Simulation summary

1. F-terminated amorphous HfO2 (6.7 F nm⁻²), reaction F* + Hf(NMe2)4 → NMe2* + HfF(NMe2)3 (Hf(NMe2)4 = tetrakis(dimethylamido)hafnium), supercell area of 1.19 nm²: ωB97M-V//r²SCAN+rVV10 (remark: not checked against measurements; one patch of a glass that a learned potential made; the slab has a lower form) energy change of reaction from isolated reactants to adsorbed products -2.61 eV, ΔEr for non-interacting reactants going to non-interacting products -0.23 eV, desorption energy E_des of the gas-phase product 2.38 eV
2. bare TiN(100), reaction RuO4 → RuO3* + O* at a full inhibitor layer of methanesulfonic acid (bound by MeSO3H → CH3SO3* + ½ H2; 5.6 per nm²), less one molecule per cell,, 1.78 nm² cell: optB88-vdW//r²SCAN+rVV10 (remark: not checked against measurements) energy change of reaction from isolated reactants to adsorbed products -2.59 eV
3. bare Ru(0001) slab, reaction Hf(NMe2)4 → Hf(NMe2)3* + NMe2* (Hf(NMe2)4 = tetrakis(dimethylamido)hafnium) at a full inhibitor layer of benzenethiol (bound by PhSH → C6H5S* + ½ H2; 1.9 per nm²), supercell area of 1.57 nm²: r²SCAN+rVV10 (remark: not checked against measurements; the inhibitors move aside, over an unknown barrier) energy change of reaction from isolated reactants to adsorbed products -0.08 eV
4. bare Cu(100) slab, reaction MoCl5 → MoCl4* + Cl* at a full inhibitor layer of aniline (bound by aniline → C6H6N* + ½ H2; 3.9 per nm²), supercell area of 1.01 nm²: rev-vdW-DF2//r²SCAN+rVV10 (remark: not checked against measurements; the inhibitors move aside, over an unknown barrier) energy change of reaction from isolated reactants to adsorbed products -1.23 eV
5. bare W(110) slab, reaction MoF6 → MoF5* + F* at a full inhibitor layer of butanal (bound by butanal → C4H7O* + ½ H2; 4.0 per nm²), supercell area of 1.48 nm²: r²SCAN+rVV10 (remark: not checked against measurements) energy change of reaction from isolated reactants to adsorbed products -1.74 eV
6. SiOCH model surface of methylated a-SiO2 (2.8 Si-CH3/nm², 1.4 OH/nm²), reaction CCTBA → Co2(CO)5(C6H10)* + CO (CCTBA = dicobalt hexacarbonyl tert-butylacetylene) at a full inhibitor layer of (dimethylamino)trimethylsilane (bound by SiMe3(NMe2) + H* → SiC3H9* + C2H7N; 0.7 per nm²), supercell area of 1.45 nm²: rev-vdW-DF2//r²SCAN+rVV10 (remark: not checked against measurements; its electronic state is in doubt; one patch of a glass that a learned potential made; the slab may have a lower form) energy change of reaction from isolated reactants to adsorbed products 1.32 eV, ΔEr for non-interacting reactants going to non-interacting products 1.54 eV
7. amorphous MoO3 with 4.1 OH per nm² (a model of molybdenum's native oxide), carrying the product of O-H* + Ru(tmm)(CO)3 → O-Ru(CO)3(tmm·H)*, reaction Ru(CO)3(tmm·H)* + H2 → Ru(CO)2(tmm·H)(H2)* + CO, supercell area of 1.46 nm²: HSE06-D3(BJ)//r²SCAN+rVV10 (remark: not checked against measurements; one patch of a glass that a learned potential made) energy change of reaction from isolated reactants to adsorbed products 0.64 eV, ΔEr for non-interacting reactants going to non-interacting products 0.92 eV, desorption energy E_des of the gas-phase product 0.28 eV